First-principles data

Calculations on Na3GdMn3O3(AsO4)3 (P63/m) with r2SCAN+U yield a Gd atomic magnetic moment μ(Gd) of 6.93 Bohr magnetons and a Mn atomic magnetic moment μ(Mn) of 3.34 Bohr magnetons.

Calculations on Rh₂PdZn₉ (P4/mmm) with r²SCAN (remark: metallic, and in good metals electrons carry most of the heat) yield a bulk-to-shear modulus ratio of 3.07, a longitudinal elastic wave velocity (vl) of 4.73 km/s, a transverse elastic wave velocity vt of 2.25 km/s, an average elastic wave velocity vm of 2.54 km/s, a Debye characteristic temperature of 316 K and a minimum lattice thermal conductivity of 0.90 W/m-K.

Calculations on Hf3SnCN (P-3m1) with r²SCAN yield a maximum ρλ over the transport axes of 67.4 ×10⁻¹⁶ Ω m².

Calculations on LaIrZnAl (R3m) with r²SCAN yield a La atomic magnetic moment μ(La) of 0.04 Bohr magnetons and an Ir atomic magnetic moment μ(Ir) of 0.04 Bohr magnetons.

Calculations on MgScVO₄ (C2/m) with r2SCAN+U shifted to the HSE06 gap yield a zero-frequency electronic refractive index of 1.96, a high-frequency dielectric constant ε∞ of 3.83, a refractive index at 589 nm of 2.02, a long-wavelength Δn of 0.100, an optical anisotropy Δn (589 nm) of 0.176 and an Abbe no. of 14.

Calculations on La12ZnAl3 (P4/mmm) with r²SCAN yield an imaginary part of the interband dielectric function at 0.5 eV of 65, an imaginary part of the interband dielectric function at 0.75 eV of 42, an imaginary part of the interband dielectric function at 1 eV of 47, an imaginary part of the interband dielectric function at 1.25 eV of 42, an imaginary part of the interband dielectric function at 1.5 eV of 34 and an imaginary part of the interband dielectric function at 2 eV of 28.

With r2SCAN shifted to the HSE06 gap, we obtain for Ag₂CuAsS₄ (I4̄) a real part of the refractive index at 589 nm with the electric field perpendicular to c of 3.72 and a n (E ∥ c, λ = 589 nm) of 3.84.

Calculations on Ni2GeSi (Pmn21) with r²SCAN yield a heat of formation of -0.36 eV/atom.

Calculations on MgCoSn₂V₃(PO₄)₆ (P1) with r2SCAN+U yield a ⟨V_Bader⟩(Mg) of 5.2 Å³, a ⟨V_Bader⟩(Co) of 10.0 Å³, a ⟨V_Bader⟩(Sn) of 23.5 Å³, a ⟨V_Bader⟩(V) of 7.6 Å³, a ⟨V_Bader⟩(P) of 2.8 Å³ and a ⟨V_Bader⟩(O) of 15.3 Å³.

Calculations on Sc₃AlO₆ (Cmc2₁) with HSE06 yield a calculated lowest direct bandgap of 5.99 eV and a calculated SOC-corrected band gap of 5.99 eV.

With r²SCAN, we obtain for W2FeNi6 (C2/m) a 5d orbital population per W atom (occupied states) of 5.1, a W 5d-band center vs. EF (occupied states) of -3.60 eV, a 3d orbital population per Fe atom (occupied states) of 6.8, a Fe 3d-band center vs. EF (occupied states) of -2.77 eV, a 3d orbital population per Ni atom (occupied states) of 8.8 and a Ni 3d-band center vs. EF (occupied states) of -2.28 eV.

Calculations on La₄Ag₃Ga₂ (P3̄m1) with r²SCAN yield a partial DOS of La 5d states at EF per eV and La atom of 1.35, a partial DOS of La 4f states at EF per eV and La atom of 0.15, a partial DOS of Ag 4d states at EF per eV and Ag atom of 0.083, a partial DOS of Ga 4s states at EF per eV and Ga atom of 0.036 and a partial DOS of Ga 4p states at EF per eV and Ga atom of 0.91.

With r2SCAN+rVV10, we obtain for LiGaP₂Se₆ (P3̄1c) an electron DOS effective mass of 0.23 m_e, an effective density of states in the conduction band at 300 K of 2.8e+18 cm^-3, a CB1–CB2 separation of 0.64 eV, an effective mass of holes of 1.0 m_e, a hole DOS mass mdh of 3.8 m_e and a 300 K effective density of valence-band states NV of 1.9e+20 cm^-3.

Calculations on KSrTaS₄ (P2₁/m) with r2SCAN+rVV10 shifted to the HSE06 gap yield an optical absorption edge at 1 μm⁻¹ (direct transitions only) of 3.71 eV, a calculated energy difference ΔE (absorption onset minus band gap) of 0.32 eV, an optical absorption edge at 10 μm⁻¹ (direct transitions only) of 3.87 eV, a direct-transition absorption coefficient α(589 nm) of 0.00 per μm and a η_max of an ideal 0.5 μm thick solar cell (direct transitions only) of 0.6 %.

With r²SCAN, we obtain for AgHfTeO₆ (C2/c) a separation of the two highest valence bands in the VBM spin channel of 0.00 eV.

Calculations on ScCoB (Pnma) with r²SCAN yield a plasma frequency ωp of 3.47 eV, a Fermi velocity vF (rms) of 3.73 ×10⁵ m/s, an electrical resistivity times electron MFP of 15.4 ×10⁻¹⁶ Ω m², a minimum unscreened plasma frequency of 1.16 eV, a ħω_p (max) of 4.40 eV and a resistivity–mean free path product along the best axis of 9.19 ×10⁻¹⁶ Ω m².